Simulation summary

La2CoGe2 (C2/m), neutral Co-on-Ge antisite (9-fold site), 30-atom cell; PBEsol; density of states within about 0.4 eV of the Fermi level 0.893 states/eV per atom; spin polarisation near the Fermi level -0.57 %; net spin moment of the cell 0.140 μB; largest spin moment on one atom 0.134 μB
boron monoselenide (BSe) (R3m, no. 160); TASK; hole mass (harmonic mean over directions) 0.730 m_e
MnPdGa2 (P4/mmm, no. 123); PBEsol; elastic constant C12 66.46 GPa; elastic constant C13 132.3 GPa; elastic constant C33 197.6 GPa; elastic constant C44 69.99 GPa; largest spin moment on one atom 2.236 μB; Poisson's ratio (Hill average) 0.327
NbVFe2 (P4/mmm, no. 123); PBEsol (remark: doubtful: it relaxed to a cell whose proportions differ from the given one's by over 8%); density of states within about 0.4 eV of the Fermi level 0.940 states/eV per atom; spin polarisation near the Fermi level -5.83 %; largest spin moment on one atom 0.233 μB